Computed values

## Hf3Ta2Al2Si (space group Cmcm, orthorhombic)
r2SCAN results
magnetic moment: 0.00 μB/atom

## Zr(CN2)2 (space group P4/nbm, tetragonal)
r2SCAN+rVV10 results
volume: 11.4 Å³/atom

## Cr6GaGe (space group Pm-3, cubic)
r2SCAN results
volume: 13.1 Å³/atom

## Na6Li6Hf4Ti3S18 (space group P-1)
r2SCAN results
remark: the magnetic order is undecided
magnetic moment: 0.09 μB/atom

## NiPd5B (space group Cm, monoclinic)
r2SCAN results
bulk modulus: 169 GPa

## La2MnRuP2O2 (space group P-4m2, tetragonal), double counting: fixed, bands: r2scan, kelvin: 600
r2SCAN+DMFT at 600 K with a fixed double counting, paramagnetic results
paramagnet's gap by DMFT: 0.0 eV
lasting local moment by DMFT: 1.80 μB
instantaneous local moment by DMFT: 2.54 μB

## Ba2MgIrO6 (space group R-3m, rhombohedral)
HSE06 results
calculated least direct gap: 1.92 eV

## Th2BC (space group Cmcm)
r2SCAN results
formation energy: -0.30 eV/atom

## Sr5Nb4O15 (space group P-3c1, trigonal)
r2SCANh results
formation energy: -3.22 eV/atom

## Fe5Co4Ge (space group R-3m), (10-17) surface
r2SCAN results
surface energy: 2.48 J/m2

## 2H-NbS2 (space group P63/mmc, hexagonal)
r2SCAN+rVV10 results
bulk modulus: 51 GPa
experimental value: NbS2 (phase not stated): bulk modulus = 57 GPa

## BeCN2 (space group Cmc21, orthorhombic)
AFQMC on cohesion (against r2SCAN) results
correction by AFQMC to the cohesive energy: -0.09 eV per atom

## BaCoTe3 (space group P21/m, monoclinic)
r2SCAN results
density: 6.11 g/cm³
energy above competing phases: 86 meV/atom
cohesive energy: 3.58 eV/atom
states at Fermi level: 0.38 per eV per atom

## CsCeSiSe4 (space group P212121, orthorhombic)
r2SCAN+rVV10 results
shear modulus: 12 GPa
Young's modulus: 30 GPa

## TaO2 (space group Immm, orthorhombic)
r2SCAN+rVV10 results
bulk modulus: 173 GPa

## Y3MnO6 (space group P2/c, monoclinic)
r2SCAN+U results
formation energy: -3.47 eV/atom

## MgSc2O4 (space group Fd-3m), (311) surface
r2SCAN results
surface energy: 1.63 J/m2

## Ti2FeRh5B2 (space group P4/mbm, tetragonal)
r2SCAN results
volume: 12.5 Å³/atom

## SrBiNbO5 (space group P21/c, monoclinic)
r2SCAN results
calculated least direct gap: 3.28 eV

## Co2Be (space group I4/mmm, tetragonal)
r2SCAN results
largest atomic moment: 1.97 μB
magnetisation: 0.00 T
size of the spin polarisation at Fermi level: 0.00 %
lead of parallel spins over the best other order: -6 meV per magnetic atom

## MgHfZn2 (space group P3)
r2SCAN results
density: 7.90 g/cm³
energy above competing phases: 78 meV/atom
cohesive energy: 2.89 eV/atom
states at Fermi level: 0.46 per eV per atom

## VSi17N24 (space group Pm)
r2SCAN results
shear modulus: 120 GPa
Young's modulus: 310 GPa

## ScMnSi (space group Pnma, orthorhombic)
r2SCAN results
formation energy: -0.68 eV/atom

## Fe2RuPdP4 (space group P63/mmc, hexagonal)
r2SCAN+rVV10 results
magnetic moment: 0.00 μB/atom